Simulation summary

Crystal, Space group, System, Method, Remark, E(α = 1 μm⁻¹) [eV]
Bi14MoO24 (bismuth molybdenum oxide), "P1, triclinic", "gap: HSE06, wavelength: 589, thickness: 500", "r²SCAN with independent particles and HSE06's gap, where absorption reaches 1 per μm", "by direct transitions alone, 0.16 eV above the indirect gap", 4.04
SrCd3O4 (strontium cadmium oxide), "Cmmm, orthorhombic", "gap: G0W0, wavelength: 589, thickness: 500", "r²SCAN with independent particles and G0W0's gap, where absorption reaches 1 per μm", 0.81 eV above the gap, 2.32